Calculated properties

Q: What does r2SCAN+rVV10 give for Sc4O (I41/amd, #141)?
A: The formation energy is -1.24 eV/atom.

Q: What does r2SCAN+rVV10 give for kesterite Cu2BeSnS4?
A: The formation energy is -0.63 eV/atom.

Q: What does hybrid DFT (HSE06) give for α-Sr2V2O7 (P-1)?
A: The formation energy is -2.88 eV/atom.

Q: What does DFT (r2SCAN) give for O3-NaTiO2?
A: The formation energy is -2.70 eV/atom.